Calculated properties

crystal	symmetry	method	volume dependence of the magnetic moment, ∂ln m/∂ln V	bulk modulus (K) [GPa]
Se4 V1 Zr2	C2/m	r2SCAN	1.03	70.2